Calculations on ordered Hf0.5Ti0.5O2 [P21/m] with r2SCAN+rVV10 yield a theoretical maximum bandgap in the neighbourhood of the Fermi energy of 3.998 eV and a theoretical HOMO-LUMO gap of 3.998 eV. When Hf0.5Ti0.5O2 (orthorhombic, Pbcn) is measured, the optical gap is 3.42 eV (film, annealed, indirect allowed transition, XPS Hf:Ti 0.38:0.62, optical absorption).
Calculations on AlLiO2 (001) [P41212] (slab thickness = 4.7 Å) with GGA-PBE yield a mean distance to the closest neighbouring atom of 1.739 Å, a distance between the top and bottom atomic planes of the slab of 3.352 Å and a minimum interatomic distance of 1.675 Å.
Calculations on CoIrTi2 [P4/mmm] with GGA-PBE yield a lattice constant a of 2.993 Å and a length of lattice vector c of 6.358 Å.
With vdW-DF-cx, we obtain for Fe2CdBa3O6 [C2/m] a highest spin moment of any atom of 2.897 μ_B.